Calculated properties

MACE-MPA-0 (machine-learned potential) gives IrRh2In4(10-11) surface (space group R-3m, #166) (film thickness 11.5 Å) a surface formation energy of 1.08 J/m².
r2SCAN meta-GGA predicts that Ga replacing Sn in Li2SnGeS4 (space group Cm, #8) (1-in-4 replacement) has an a-axis length of 8.530 angstrom, a length of lattice vector b of 9.064 angstrom, a lattice constant c of 5.969 angstrom, an avg. dopant–NN distance (4 neighbors) of 2.549 angstrom and a change in average atomic volume of -0.133 %.
PET-OMat-S (machine-learned potential) gives Ti replacing Ge in GeCu2O4 (space group C2/c, #15) (1-in-4 replacement) a substitutional energy of -4.10 eV.
GGA-PBEsol gives Pd replacing Rh in HfRhNi2 (space group P4/mmm, #123) (1-in-8 replacement) a substitutional energy of -0.11 eV.
BEEF-vdW predicts that a neutral Mg-on-Rh antisite in MgRh2PdB (space group P4/mmm) (30-atom cell) has a D(E) averaged from about 0.4 eV below to about 0.4 eV above EF of 0.612 states/eV per atom.
r2SCAN meta-GGA predicts that Rh5CoAl4 (space group P4/mmm, #123) has a computed bandgap of 0.00 eV.
PET-MAD-S 1.6 (machine-learned potential) predicts that Tl2PtCl4Br2 (space group I4/mmm) has an atomic volume of 27.8 Å³ per atom.
GGA-PBEsol predicts that AuSn3Sb (space group P21/c, #14) has a D(E) averaged from about 0.4 eV below to about 0.4 eV above EF of 0.441 states/eV per atom, a shear modulus (VRH average) of 14.03 GPa, an E_VRH of 38.72 GPa, a νH of 0.380, a longitudinal acoustic velocity (polycrystalline average) of 2.941 km/s and a polycrystalline transverse sound velocity of 1.292 km/s.
DFT-LDA gives the (110) surface of YRhPdZn (space group F-43m) (6.8 Å film) (remark: doubtful: it includes the strain energy of another functional's geometry) a surface formation energy of 1.61 J/m².
HSE06 hybrid DFT predicts that PtAu3(110) surface (space group Pmmm, #47) (film thickness 7.0 Å) (remark: doubtful: it includes the strain energy of another functional's geometry) has a surface formation energy of 1.00 J/m².
PET-OMAD-S (machine-learned potential) gives ordered LaAl0.5Ga0.5 (space group Cmcm, #63) a polycrystalline transverse sound velocity of 2.361 km/s and a Debye temperature ΘD from the average sound velocity of 268.0 K.
GGA-PBEsol predicts that a (010)-oriented surface of RbO3 (rubidium ozonide) (space group P21/c, #14) (film thickness 11.3 Å) has an electron affinity χ of 3.83 eV.
r2SCAN meta-GGA predicts that Zn substituting for Cu in La2AuCu2 (space group P4/mbm) (1 in 12) has a D(E) averaged from about 0.4 eV below to about 0.4 eV above EF of 0.759 states/eV per atom.
DFT-LDA predicts that the (100) surface of SrGaAlSe4 (space group P4/nbm) (3.8 Å film) has a valence band maximum below the vacuum level of 5.93 eV.
GGA-PBEsol predicts that ZrGeO4 (space group I41/a) has a shear modulus (VRH average) of 90.99 GPa, an E_VRH of 240.3 GPa, a second-order elastic constant C11 of 406.5 GPa, a second-order elastic constant C12 of 174.6 GPa, a second-order elastic constant C13 of 136.8 GPa and a second-order elastic constant C33 of 321.8 GPa.
HISS gives FeCoSi(10-10) surface (space group P-62m, #189) (film thickness 10.1 Å) (remark: doubtful: it includes the strain energy of another functional's geometry) a surface formation energy of 2.07 J/m².
GGA-PBEsol gives Ta3W4Mo (space group P4/mmm, #123) a computed bandgap of 0.00 eV.
r2SCAN meta-GGA gives Bi substituting for Zr in SnZrS3 (space group Pnma) (1 in 8) an a-axis length of 9.434 angstrom, a length of lattice vector b of 3.791 angstrom, a lattice constant c of 14.00 angstrom, an avg. dopant–NN distance (6 neighbors) of 2.756 angstrom and a change in average atomic volume of 0.254 %.
r2SCAN+rVV10 predicts that Li2ZnGeO4 (lithium zinc germanate) (space group Pmn21, #31) has an E_form of -2.08 eV/atom.
HSEsol gives Nb replacing Hf in Hf4AlP (space group I422, #97) (1-in-16 replacement) a D(E) averaged from about 0.4 eV below to about 0.4 eV above EF of 0.311 states/eV per atom.
r2SCAN meta-GGA gives Y5Sn3(101) surface (space group I4/mcm, #140) (film thickness 10.8 Å) an avg. NN distance rNN of 3.094 angstrom, an extent of the slab's atomic coordinates along the surface normal of 9.481 angstrom and a minimum nearest-neighbour distance of 3.000 angstrom.
HSE06 hybrid DFT predicts that Ta2W2VC5(110) surface (space group I4/mmm, #139) (film thickness 4.4 Å) has a D(E) averaged from about 0.2 eV below to about 0.2 eV above EF of 0.397 states/eV per atom.
HSE03 gives a sheet of HfZrS2Se2 (space group C2/m) (2 layers) a valence band maximum below the vacuum level of 6.37 eV.
r2SCAN meta-GGA gives a (110) surface slab of Ca2PdAu (around 10 angstroms thick, outermost calcium swapped out for scandium) an electron work function of 3.46 eV.